- BaSr3SeTe3 (Amm2), under biaxial strain of -2% in the (010) plane: PBEsol directional harmonic mean hole mass ⟨1/mh*⟩⁻¹ 0.362 m0, strain energy per atom 9.478 meV atom⁻¹, half-trace of the in-plane stress tensor (compression negative) -2.210 GPa